HSE06 hybrid DFT gives an O vacancy with 2 N in place of 2 O beside it near the interface of amorphous Al2O3 on β-Ga2O3(-201) (at a depth of 1.1 Å inside the β-Ga2O3, measured from interface 1) (remark: one site in one model; involves a charge at which two N have bonded as N2 or its anion; the defect moves or rebonds away from this site; this method missed its lab check) an isotropic N-14 hyperfine coupling of the atom with the most spin (charge state +5) of 19.2 MHz.
HSE06 hybrid DFT gives an O vacancy with added N near the interface of amorphous Al2O3 on amorphous InGaZnO4 (0.7 Å into the amorphous InGaZnO4 from interface 2) (remark: one site in one model; the passivant doesn't stay bonded at the defect; this method missed its lab check) an isotropic N-14 hyperfine coupling of the atom with the most spin (charge state +4) of 38.3 MHz.
HSE06 hybrid DFT gives interstitial O near the Al2SiO5/GaN(0001) interface (1.3 Å into the GaN from interface 2, the N face, (000-1), of GaN against Al2SiO5, bonded to 4 Ga at charge +2, bonded to 3 Ga at charge -2) (remark: one site in one model; this method missed its lab check) an isotropic N-14 hyperfine coupling of the atom with the most spin (charge state -1) of 24.9 MHz.
HSE06 hybrid DFT predicts that N replacing O near the interface of SiO2 on the polar Al0.25Ga0.75N surfaces (Al0.25Ga0.75N(000-1)/a-SiO2, N face, interface 2, 2.5 Å into a-SiO2, site coordinated by 2 Si) (remark: one site in one model; this method missed its lab check) has an isotropic N-14 hyperfine coupling of the atom with the most spin (charge state +2) of 42.5 MHz.